Q: What does PBEsol give for B_i in α-germanium (charge -1) (remark: rough, as its electronic state depends on the k-points)?
A: The d(B–Ge) to the closest Ge atom is 2.06 Å, the d(B–Ge) for the 2nd closest Ge atom is 2.06 Å and the boron–germanium separation for the 3rd to 4th closest neighbouring germanium atoms is 2.15 Å.